Calculated properties

Cu2NiF5 (Cmcm); r2SCAN+U; quadrupole coupling size (Ni) 17.7 MHz; highest NQR line (Ni) 8.97 MHz
MgGeTe2 (R-3m); r2SCAN+rVV10; elastic constant (C11) 97.8 GPa; elastic constant (C12) 26.8 GPa; elastic constant (C13) 35.5 GPa; elastic constant (C33) 85.9 GPa; elastic constant (C44) 37.9 GPa; elastic constant (C14) 10.5 GPa
LaYAg2As4 (P4mm); DFT (r2SCAN); density 7.15 g/cm³
C5H5ClN4 (Cmce); hybrid DFT (HSE06); calculated least direct gap 3.95 eV; calculated band gap with spin-orbit coupling 3.89 eV
Zr5Co4Zn (P4/mmm); DFT (r2SCAN) (remark: metallic, and in good metals electrons carry most of the heat); bulk over shear modulus 2.05; longitudinal sound speed 5.34 km/s; transverse sound speed 2.90 km/s; mean sound speed 3.24 km/s; Debye temperature 376 K; minimum lattice thermal conductivity 0.94 W/(m K)
Sr2Ni3PtSn4 (P-4m2); DFT (r2SCAN); mean Bader charge (Sr) 1.39 e; mean Bader charge (Ni) -0.54 e; mean Bader charge (Pt) -1.22 e; mean Bader charge (Sn) 0.01 e
CoPt3 (Imm2); DFT (r2SCAN); site moments (Co) 2.30 μB [measured: CoPt3 (L1_2 ordered, Pm-3m): ordered moment = 1.64 μB (for Co, bulk, chemically ordered, polarized neutron scattering)]
Na4Np3TiS8 (R-3m); DFT (r2SCAN); states at Fermi level with spin-orbit coupling 0.18 per eV per atom